Calculated properties

formula & case & functional & remark & vacuum work function [eV] \\
\hline
NbWMo2S5Se3 & ultrathin sheet & vdW-DF-cx & doubtful & 5.71 \\
SnSeTe & ultrathin sheet & GGA-PBE & - & 5.40 \\
niobium diselenide (NbSe2) & ultrathin sheet, biaxial in-plane strain ε = +0.75% & GGA-PBE & - & 5.56 \\
germanium (Ge) & ultrathin sheet & revPBE+D3(BJ) & - & 4.85 \\
iridium oxide (IrO2) & ultrathin sheet & r²SCAN+rVV10 & - & 6.67 \\
Sc2SeTe2 & ultrathin sheet & LDA & doubtful & 5.28 \\
titanium diselenide (TiSe2) & ultrathin sheet, biaxial in-plane strain ε = +3% & LDA & - & 5.61 \\
NiSBr & ultrathin sheet & GGA-PBE & - & 5.27 \\
Ti2Te3S & ultrathin sheet & GGA-PBEsol & - & 5.00 \\
NaGaSSe & ultrathin sheet & HSE06 & doubtful: this k-mesh is coarse for a metal & 6.09 \\
ScInSe3 & ultrathin sheet & LDA & - & 6.32 \\
indium(III) telluride (In2Te3) & ultrathin sheet & GGA-PBEsol & - & 5.35 \\
TiSnSe4 & ultrathin sheet & HSE06 & doubtful: this k-mesh is coarse for a metal & 5.70 \\
vanadium(III) oxybromide (VOBr) & ultrathin sheet & WC & - & 4.96 \\
ZrTiBi2Br2 & sheet & LDA & - & 4.73 \\
Nb2WMoS6Se2 & ultrathin sheet, biaxial in-plane strain ε = +0.75% & LDA & - & 6.11 \\
SnTiS2Se2 & ultrathin sheet & GGA-PBEsol & doubtful & 6.02 \\
ZrVSe2Te2 & sheet & HSEsol & doubtful: this k-mesh is coarse for a metal & 5.33 \\
TiSSe & sheet & GGA-PBEsol & - & 5.58 \\
HfPtZr2Te8 & ultrathin sheet & GGA-PBE & - & 4.71 \\
WPt2Te6 & ultrathin sheet & GGA-PBEsol & - & 4.13 \\
ReWS2Se2 & ultrathin sheet & GGA-PBEsol & doubtful & 4.64 \\
VSnS4 & ultrathin sheet, biaxial in-plane strain ε = +0.75% & GGA-PBEsol & - & 5.96 \\
niobium dioxide (NbO2) & ultrathin sheet, biaxial in-plane strain ε = +1% & GGA-PBE & - & 7.00 \\
BiTaSe4 & ultrathin sheet, in-plane uniaxial ε = -0.5%, ⊥ shortest lattice translation & GGA-PBE & - & 5.51 \\
WReSSe3 & ultrathin sheet, biaxial in-plane strain ε = +1.5% & GGA-PBEsol & doubtful & 4.16 \\
Ti2S3Se & ultrathin sheet & GGA-PBE & - & 5.60 \\
Zr4S4Te3Se & sheet & LDA & - & 5.09 \\
WReS4 & ultrathin sheet, in-plane uniaxial ε = -1%, ⊥ shortest lattice translation & PBE+rVV10L & - & 4.30 \\
SnMo2S4TeSe & ultrathin sheet & GGA-PBEsol & doubtful & 5.09 \\
CuO & sheet, on the lattice of SnO & HSE06 & doubtful: this k-mesh is coarse for a metal & 4.80 \\
Ga2Te2S & ultrathin sheet & GGA-PBEsol & - & 5.08 \\